Compound  Space group  Theory  Result
ZrAuZn2  F-43m  r2SCAN  ε2^inter(0.5 eV) 1.4; ε2^inter(0.75 eV) 4.1; ε2^inter(1 eV) 14; ε2^inter(1.25 eV) 20; ε2^inter(1.5 eV) 25; ε2^inter(2 eV) 18
tetragonal Nb2Zr  I4/mmm  r2SCAN  ε2^inter(3 eV) 16; ε2^inter(5 eV) 14
SrPt5Si3  Cmcm  r2SCAN  ε2^inter(3 eV) 11; ε2^inter(5 eV) 6.7
tetragonal PtSn4Sr2Zn3  P-4m2  r2SCAN  ε2^inter(0.5 eV) 71; ε2^inter(0.75 eV) 42; ε2^inter(1 eV) 36; ε2^inter(1.25 eV) 16; ε2^inter(1.5 eV) 10; ε2^inter(2 eV) 19
tetragonal Cu6Sb2Sr  P4/mmm  r2SCAN  ε2^inter(0.5 eV) 27; ε2^inter(0.75 eV) 33; ε2^inter(1 eV) 30; ε2^inter(1.25 eV) 17; ε2^inter(1.5 eV) 18; ε2^inter(2 eV) 11
monoclinic Ba2Pd2Zn3  C2/m  r2SCAN  ε2^inter(3 eV) 8.3; ε2^inter(5 eV) 4.1
tetragonal AuBe12  I4/mmm  r2SCAN  ε2^inter(0.5 eV) 55; ε2^inter(0.75 eV) 31; ε2^inter(1 eV) 25; ε2^inter(1.25 eV) 20; ε2^inter(1.5 eV) 18; ε2^inter(2 eV) 15
trigonal GaRh3Ti2  P-3m1  r2SCAN  ε2^inter(0.5 eV) 57; ε2^inter(0.75 eV) 31; ε2^inter(1 eV) 22; ε2^inter(1.25 eV) 22; ε2^inter(1.5 eV) 21; ε2^inter(2 eV) 17
tetragonal MgPd4Sb2  P4/mmm  r2SCAN  ε2^inter(3 eV) 9.8; ε2^inter(5 eV) 6.5
orthorhombic AgIn3La2Pt2Y  Amm2  r2SCAN  ε2^inter(0.5 eV) 40; ε2^inter(0.75 eV) 26; ε2^inter(1 eV) 29; ε2^inter(1.25 eV) 34; ε2^inter(1.5 eV) 33; ε2^inter(2 eV) 16
tetragonal AlAuTa  I4mm  r2SCAN  ε2^inter(0.5 eV) 25; ε2^inter(0.75 eV) 34; ε2^inter(1 eV) 29; ε2^inter(1.25 eV) 28; ε2^inter(1.5 eV) 31; ε2^inter(2 eV) 25
tetragonal AlAu2CaSi  I-4m2  r2SCAN  ε2^inter(3 eV) 11; ε2^inter(5 eV) 5.2
orthorhombic Al8Co2Rh  Immm  r2SCAN  ε2^inter(0.5 eV) 47; ε2^inter(0.75 eV) 57; ε2^inter(1 eV) 25; ε2^inter(1.25 eV) 17; ε2^inter(1.5 eV) 17; ε2^inter(2 eV) 17
tetragonal CeRuSi  P4/nmm  r2SCAN  ε2^inter(0.5 eV) 26; ε2^inter(0.75 eV) 37; ε2^inter(1 eV) 27; ε2^inter(1.25 eV) 25; ε2^inter(1.5 eV) 21; ε2^inter(2 eV) 17
tetragonal In2Pt9Zn  P4/mmm  r2SCAN  ε2^inter(0.5 eV) 31; ε2^inter(0.75 eV) 30; ε2^inter(1 eV) 30; ε2^inter(1.25 eV) 25; ε2^inter(1.5 eV) 26; ε2^inter(2 eV) 42
tetragonal Ga2Nb2Zr  P4/mbm  r2SCAN  ε2^inter(0.5 eV) 34; ε2^inter(0.75 eV) 28; ε2^inter(1 eV) 25; ε2^inter(1.25 eV) 25; ε2^inter(1.5 eV) 19; ε2^inter(2 eV) 17